First-principles data

Within r2SCAN meta-GGA, the (001) facet of Ca₂MgWO₆ in P2₁/c, #14 (terminated by half a layer of Ca₂O₂ over 2 O) is found to have an outward displacement of the outermost O atoms relative to the slab centre of 0.04 angstrom and an outward displacement of the outermost Ca atoms relative to the slab centre of -0.33 angstrom.
Within r2SCAN meta-GGA, the (102̄) facet of CuNb₃O₈ in P2₁/c, #14 (terminated by O over CuO) is found to have an outward displacement of the outermost O atoms relative to the slab centre of 0.40 angstrom.
The (101) facet of Au₄Ga₃ in I4/mmm, #139 (terminated by half a layer of Ga over Au) was studied in r2SCAN meta-GGA, where its outward displacement of the outermost Ga atoms relative to the slab centre equals -0.81 angstrom.
Within r2SCAN meta-GGA, the (001) surface of CaPd2Si2 in I4/mmm (ending in half a plane of Ca over Si) is found to have an outward displacement of the outermost Ca atoms relative to the slab centre of -0.28 angstrom.
The (101̄4) facet of RbScO₂ in R3̄m, #166 (terminated by O over RbSc) was studied in r2SCAN meta-GGA, where its outward displacement of the outermost O atoms relative to the slab centre equals -0.11 angstrom.
Within r2SCAN+rVV10, the (102) facet of Ba₃BAsS₇ in Pnma, #62 (terminated by 2 S over Ba₂S₂) is found to have an outward displacement of the outermost S atoms relative to the slab centre of -0.23 angstrom.
Within r2SCAN meta-GGA, the (001) facet of SrZn₂Ge₂ in I4/mmm, #139 (terminated by half a layer of Sr over Ge) is found to have an outward displacement of the outermost Sr atoms relative to the slab centre of -0.24 angstrom.
Within r2SCAN meta-GGA, the (001) facet of CsKMo₃O₁₀ in P1̄, #2 (terminated by O over Cs) is found to have an outward displacement of the outermost O atoms relative to the slab centre of -0.08 angstrom.
Within r2SCAN meta-GGA, the (011̄2) facet of HfTi₂C₂ in R3̄m, #166 (terminated by Ti over C) is found to have an outward displacement of the outermost Ti atoms relative to the slab centre of -0.36 angstrom.
Within r2SCAN meta-GGA, the (101̄1) facet of D019 Ti₃Al (terminated by TiAl over 2 Ti) is found to have an outward displacement of the outermost Ti atoms relative to the slab centre of -0.14 angstrom and an outward displacement of the outermost Al atoms relative to the slab centre of -0.08 angstrom.
Within r2SCAN meta-GGA, the (100) facet of Pt₇Zn₁₂ in Pbam, #55 (terminated by half a layer of Zn over Zn, Zn, 3 Zn, 2 Pt, 3 Pt, 2 Pt, 3 Zn, Zn, Zn and 2 Zn) is found to have an outward displacement of the outermost Zn atoms relative to the slab centre of -0.30 angstrom.
The (01-11) surface of Fe2Al in P-3m1 (ending in Fe over Al) was studied in r2SCAN meta-GGA, where its outward displacement of the outermost Fe atoms relative to the slab centre equals -0.12 angstrom.